DFT results

crystal  system  theory  remark  0 K thermochemical threshold energy [eV]
gas-phase ion-pair formation e⁻ + InCl2(OMe) → InCl2⁻ + OCH3⁺ (rearranged) + e⁻  -  PBE0-D3(BJ)//ωB97X-D3(BJ)  not checked against measurements  6.80
the gas-phase dissociative ionization e⁻ + RhCp(CO)(PH3) → RhCp(PH3) + CO⁺ + 2 e⁻  -  PBE0-D3(BJ)//ωB97X-D3(BJ)  not checked against measurements; a ground state's spin is unsure  16.47
dissociative ionization of gaseous CO(OH)2 into HOCO2 + H⁺ + 2 e⁻ by electron impact  parent molecule: carbonic acid  ωB97M-V//ωB97X-D3(BJ)  -  18.14
the gas-phase dissociative electron attachment e⁻ + HfCpBr → HfCp⁻ + Br  -  B2GP-PLYP-D3(BJ)//ωB97X-D3(BJ)  not checked against measurements; a ground state's spin is unsure; spin-contaminated  4.59
gas-phase dissociative ionization e⁻ + InCl(OMe) → In(OMe) + Cl⁺ + 2 e⁻  -  B2GP-PLYP-D3(BJ)//ωB97X-D3(BJ)  not checked against measurements  14.80
dissociative ionization of gaseous PCl3 into PCl2 + Cl⁺ + 2 e⁻ by electron impact  -  PBE0-D3(BJ)//ωB97X-D3(BJ)  not checked against measurements  16.21
the gas-phase ion-pair formation e⁻ + Al(OMe)3 → Al(OMe)2⁺ + OCH3⁻ + e⁻  -  PBE0-D3(BJ)//ωB97X-D3(BJ)  not checked against measurements  10.17
gas-phase dissociative electron attachment e⁻ + Ta(NEt2)2 → Ta(NEt2)⁻ + NEt2  -  PBE0-D3(BJ)//ωB97X-D3(BJ)  not checked against measurements  3.63
gas-phase dissociative electron attachment e⁻ + RhMeCl → RhMe⁻ + Cl  -  CCSD(T)//ωB97X-D3(BJ)  not checked against measurements; spin-contaminated  2.34
gas-phase dissociative electron attachment e⁻ + GeH3(OtBu) → GeH3⁻ + OtBu  -  B2GP-PLYP-D3(BJ)//ωB97X-D3(BJ)  not checked against measurements  2.30
gas-phase dissociative ionization e⁻ + BMe2(OCH2CF3) → BMe(OCH2CF3)⁺ + CH3 + 2 e⁻  -  PBE0-D3(BJ)//ωB97X-D3(BJ)  not checked against measurements  10.49
OH⁺ + TaF4 + 2e⁻ fragmentation channel of gas-phase TaF4(OH) under electron impact  -  PBE0-D3(BJ)//ωB97X-D3(BJ)  not checked against measurements  17.85
gas-phase dissociative ionization e⁻ + SiCl2(OEt) → SiCl2 + OEt⁺ (rearranged) + 2 e⁻  -  r2SCAN-D4//ωB97X-D3(BJ)  not checked against measurements  9.55
gas-phase ion-pair formation e⁻ + Zr(CH2SiMe3)Cl3 → Zr(CH2SiMe3)Cl2⁺ (rearranged) + Cl⁻ + e⁻  -  PBE0-D3(BJ)//ωB97X-D3(BJ)  not checked against measurements  7.43
gas-phase dissociative electron attachment e⁻ + nPrSH → CH3CH2CH2S⁻ + H  parent molecule: 1-propanethiol  CCSD(T)//ωB97X-D3(BJ)  not checked against measurements  1.73
gas-phase dissociative ionization e⁻ + Mo(CO)(CNMe) → Mo(CNMe)⁺ + CO + 2 e⁻  CNMe: methyl isocyanide  r2SCAN-D4//ωB97X-D3(BJ)  not checked against measurements; a ground state's spin is unsure  7.36
gas-phase ion-pair formation e⁻ + SiF2(SMe) → SiF2⁺ + SMe⁻ + e⁻  -  PBE0-D3(BJ)//ωB97X-D3(BJ)  not checked against measurements  10.72
gas-phase electron-impact dissociative ionization Al(CF3) + e⁻ → CF3⁺ + Al + 2e⁻  -  B2GP-PLYP-D3(BJ)//ωB97X-D3(BJ)  not checked against measurements  12.07
the gas-phase dissociative ionization e⁻ + MnOF → MnO⁺ + F + 2 e⁻  -  ωB97M-V//ωB97X-D3(BJ)  not checked against measurements; spin-contaminated  13.42
gas-phase dissociative ionization e⁻ + CH3CF=CH2 → CH2=CF + CH3⁺ + 2 e⁻  parent molecule: 2-fluoropropene  r2SCAN-D4//ωB97X-D3(BJ)  -  14.34
gas-phase dissociative ionization e⁻ + AlF3(thf) → AlF3 + THF⁺ + 2 e⁻  thf: tetrahydrofuran  ωB97M-V//ωB97X-D3(BJ)  not checked against measurements  10.89
gas-phase ion-pair formation e⁻ + In(tBu)2 → In(tBu)⁻ + tBu⁺ + e⁻  -  B2GP-PLYP-D3(BJ)//ωB97X-D3(BJ)  not checked against measurements  7.13
gas-phase dissociative electron attachment e⁻ + SiMeI3 → SiI3⁻ + CH3  -  ωB97M-V//ωB97X-D3(BJ)  not checked against measurements  0.35
gas-phase dissociative electron attachment e⁻ + SnH2(NCMe) → SnH(NCMe) + H⁻  NCMe: acetonitrile  B2GP-PLYP-D3(BJ)//ωB97X-D3(BJ)  not checked against measurements  2.11
gas-phase electron-impact dissociative ionization e + HfFCl → HfCl⁺ + F + 2e  -  PBE0-D3(BJ)//ωB97X-D3(BJ)  not checked against measurements  13.67
electron-induced heterolytic cleavage Mo(O)H → MoO⁺ + H⁻ in the gas phase  -  CCSD(T)//ωB97X-D3(BJ)  not checked against measurements; some of this molecule's thresholds have a large triples correction; a ground state's spin is unsure  9.66
gas-phase dissociative electron attachment e⁻ + AlMe(AsH3) → Al(AsH3) + CH3⁻  -  PBE0-D3(BJ)//ωB97X-D3(BJ)  not checked against measurements  2.81
SiCl(OH)⁻ + Cl dissociation channel of electron attachment to an isolated SiCl2(OH) molecule  -  ωB97M-V//ωB97X-D3(BJ)  not checked against measurements  2.24
SeOF2⁻ + F dissociation channel of electron attachment to an isolated SeOF3 molecule  -  r2SCAN-D4//ωB97X-D3(BJ)  not checked against measurements  -0.88
gas-phase ion-pair formation e⁻ + ZnEt(OiPr) → Zn(OiPr)⁻ + C2H5⁺ + e⁻  -  B2GP-PLYP-D3(BJ)//ωB97X-D3(BJ)  not checked against measurements  9.32
gas-phase dissociative electron attachment e⁻ + ZnMeBr → ZnBr + CH3⁻  -  CCSD(T)//ωB97X-D3(BJ)  not checked against measurements  3.19
the gas-phase ion-pair formation e⁻ + SnCl3(NEtMe) → SnCl3⁻ + NEtMe⁺ (rearranged) + e⁻  -  B2GP-PLYP-D3(BJ)//ωB97X-D3(BJ)  not checked against measurements  3.59